TiCo2Ni [I-4m2, No. 119] by DFT-r2SCAN (remark: doubtful) -> magnetic moment 0.6 μB/atom
hcp nickel by DFT-PBEsol -> magnetic moment 0.6 μB/atom; vs experiment: Ni (Fm-3m): saturation moment per atom 0.6 μB (bulk value)
Ca8CoNi3 [Pm] by DFT-r2SCAN -> magnetic moment 0.1 μB/atom
K2NaSmCl6 [Fm-3m, No. 225] by DFT-PBEsol -> magnetic moment 0.5 μB/atom